wurtzite InN, point defect Sc_In / r2SCAN / nearest-neighbor Sc-N distance (charge state 0): 2.11 angstrom / off-center displacement of Sc (charge state 0): 0.02 angstrom